Calculated properties

We ran r²SCAN ΔSCF on a Ga atom (with a share of the trapped electrons; neighbours O at 1.93, 2.03, 2.03 and 2.07 Å; nearest metal Ga at 2.60 Å; 1.21 Å from the defect) at an O vacancy holding one H (charge -1; as H on metal; the missing O was bonded to 1 In, 1 Ga and 2 Zn; nearest metals Ga at 1.2 Å, Ga at 1.7 Å, Ga at 2.8 Å, Zn at 3.0 Å and In at 3.3 Å) in amorphous InGaZnO4 cooled from the melt at 3 K/ps (remark: not checked against measurements; a learned potential made the glass; it may ionize in a larger cell; metals trap two of the electrons, and in HSE06 such forms are almost never as stable as charge +1; without the cell's charged background, about 0.2 eV higher per unit of positive charge) and found that its core-level Ga 2p binding-energy shift (relative to its element's mean in the defect-free film) is -0.46 eV.